Ta5C4 (I4/m) by r2SCAN → ρ 14.53 g/cm³, energy above the convex hull of competing phases 24 meV/atom, atomisation energy per atom 8.46 eV/atom, DOS at the Fermi level 0.31 per eV per atom